Task: estimate the mBEEF result for monoclinic Ca₂Sn₃O₈ (C2/m).
Answer: E_form -2.4 eV per atom